LDA run on InHf3N2 (P6_3/mmc, No. 194), (0001) face finished: surface formation energy = 2.00 J/m²
r²SCAN run on MnCoGa (P-3m1, No. 164), (01-12) face finished: surface formation energy = 1.59 J/m²
r²SCAN run on La3ZnN (Pnma, No. 62), (010) face finished: surface formation energy = 0.84 J/m²
r2SCAN+rVV10 run on Pt17GeO36 (P-3m1), (10-11) surface (remark: may be polar) finished: surface formation energy = 1.79 J/m²
r²SCAN run on Mg8ZnN6 (C222), (031) surface finished: surface formation energy = 0.73 J/m²
r²SCAN run on delafossite CuScO2 (R-3m, No. 166), (01-12) face finished: surface formation energy = 0.86 J/m²
r²SCAN run on Ba24FeSn7O40 (C2, No. 5), (021) face finished: surface formation energy = 0.62 J/m²
r²SCAN run on CaPdHg5 (P4/mmm), (101) surface finished: surface formation energy = 0.58 J/m²
r²SCAN run on Ti8W2Ir (C2/m, No. 12), (51-1) face finished: surface formation energy = 2.27 J/m²
r²SCAN run on Fe2Ni9Cu (P4/mmm, No. 123), (001) face finished: surface formation energy = 2.30 J/m²
r²SCAN run on Hf2Au (I4/mmm, No. 139), (103) face finished: surface formation energy = 1.81 J/m²
r²SCAN run on Ca3CoScO6 (R-3c, No. 167), (11-20) face, no spin finished: surface formation energy = 1.16 J/m²